Computed values

Within RPBE, tetragonal Mg$_2$Zn in I4/mcm, No. 140 (slab: large) is found to have a DFT (RPBE) adsorption energy for H* of -0.07 eV. the orthorhombic Co$_4$AlB$_4$ (112) surface in Immm, No. 71 was studied in RPBE, where its DFT (RPBE) adsorption energy for H* equals -0.25 eV, its DFT (RPBE) adsorption energy for S* equals -1.28 eV and its RPBE adsorption energy of H relative to that of S equals 1.03 eV. Within RPBE, the rhombohedral MnIr$_2$Al$_4$ (0001) surface in R-3m, No. 166 is found to have a DFT (RPBE) adsorption energy for H* of -0.33 eV. Within RPBE, the orthorhombic Ca$_2$HfO$_4$ (010) surface in Pbam, No. 55 is found to have a DFT (RPBE) adsorption energy for H* of 1.04 eV.